Crystal, System, Method, Remark, Result
surface dissociation step H2(ad) → 2 H(ad) on molybdenum(110), -, rev-vdW-DF2, it probably has a faster way to split, "breaking H–H bond length in the transition state 1.02 angstrom; magnitude of the imaginary vibrational wavenumber at the saddle point, slab kept rigid 636 cm⁻¹; net Bader charge of the adsorbate at the transition state -0.30 e; ZPE correction to Ea,fwd -0.08 eV"
reaction H2* + F* → HF* + H* on Si-terminated hexagonal MoSi2(10-11), -, rev-vdW-DF2, DFT didn't follow the whole path, "breaking H–H bond length in the transition state 1.10 angstrom; H–F distance in the transition state, forming bond 1.17 angstrom; magnitude of the imaginary vibrational wavenumber at the saddle point, slab kept rigid 881 cm⁻¹; net Bader charge of the adsorbate at the transition state -0.70 e; ZPE correction to Ea,fwd -0.01 eV"
dissociation of adsorbed H2 into 2 adsorbed H atoms on Rh(111) at a H precoverage of 13.9 nm⁻², in-plane cell area 1.01 nm², rev-vdW-DF2, the saddle is mainly another motion than the bond's breaking, "breaking H–H bond length in the transition state 0.99 angstrom; magnitude of the imaginary vibrational wavenumber at the saddle point, slab kept rigid 110 cm⁻¹; net Bader charge of the adsorbate at the transition state 0.03 e; ZPE correction to Ea,fwd -0.02 eV"
dissociation of adsorbed H2 into 2 adsorbed H atoms on Ir(111) at an EtCp coverage of 1.2 nm⁻², in-plane cell area 1.61 nm², rev-vdW-DF2, the saddle is mainly another motion than the bond's breaking, "breaking H–H bond length in the transition state 0.77 angstrom; magnitude of the imaginary vibrational wavenumber at the saddle point, slab kept rigid 381 cm⁻¹; net Bader charge of the adsorbate at the transition state 0.01 e; ZPE correction to Ea,fwd -0.01 eV"
H2(ads) + I(ads) → HI(ads) + H(ads) on Al-terminated Al3Ta(110), -, rev-vdW-DF2, -, "breaking H–H bond length in the transition state 2.38 angstrom; H–I distance in the transition state, forming bond 1.66 angstrom; magnitude of the imaginary vibrational wavenumber at the saddle point, slab kept rigid 80 cm⁻¹; net Bader charge of the adsorbate at the transition state -0.91 e; ZPE correction to Ea,fwd -0.02 eV"
reaction H2* + F* → HF* + H* on Si-terminated C54-TiSi2(111), -, rev-vdW-DF2, DFT didn't follow the whole path, "breaking H–H bond length in the transition state 1.12 angstrom; H–F distance in the transition state, forming bond 1.10 angstrom; magnitude of the imaginary vibrational wavenumber at the saddle point, slab kept rigid 490 cm⁻¹; net Bader charge of the adsorbate at the transition state -0.65 e; ZPE correction to Ea,fwd 0.02 eV"